Simulation summary

Task: estimate the r²SCAN on HSE06 geometries result for F on O's site next to F on O's site in rutile TiO2 (P42/mnm) (charge 0, spin 1, about C2 symmetry).
Answer: spin population summed over all F atoms 0.00 electrons, spin population summed over all O atoms 0.02 electrons and spin population summed over all Ti atoms 1.98 electrons

Task: estimate the DD-PBE0 on HSE06 geometries result for the Y_Hf-F_O associate in polar orthorhombic hafnium oxide (Pca21, No. 29) (defect charge +1, S = 1/2, O position (3 × Hf, d_avg = 2.10 Å), ~C1 point symmetry) (remark: the electron may be partly the host's own).
Answer: spin population summed over all F atoms 0.00 electrons, spin population summed over all Hf atoms -0.03 electrons, spin population summed over all O atoms 1.04 electrons and spin population summed over all Y atoms 0.00 electrons

Q: What does r²SCAN on HSE06 geometries give for the Hf_Zr-F_O associate in monoclinic zirconia (P21/c, No. 14) (defect charge 0, S = 1/2, O position (3 × Zr, d_avg = 2.09 Å), ~C1 point symmetry)?
A: The spin population summed over all F atoms is 0.04 electrons, the spin population summed over all Hf atoms is 0.00 electrons, the spin population summed over all O atoms is 0.26 electrons and the spin population summed over all Zr atoms is 0.70 electrons.

Q: What does DD-PBE0 on HSE06 geometries give for F on O's site next to Si on Hf's site in HfSiO4 (I41/amd) (charge 0, spin 1/2, about C1 symmetry)?
A: The spin population summed over all F atoms is 0.04 electrons, the spin population summed over all Hf atoms is 0.00 electrons, the spin population summed over all O atoms is 0.31 electrons and the spin population summed over all Si atoms is 0.64 electrons.

Task: estimate the PBEsol on HSE06 geometries result for Li on Zn's site next to interstitial F in InGaZnO4 (P2/m) (Ga and Zn ordered in rows, charge +1, spin 3/2, about C1 symmetry).
Answer: spin population summed over all F atoms 0.06 electrons, spin population summed over all Ga atoms -0.03 electrons, spin population summed over all In atoms 0.00 electrons, spin population summed over all Li atoms 0.00 electrons, spin population summed over all O atoms 2.79 electrons and spin population summed over all Zn atoms 0.17 electrons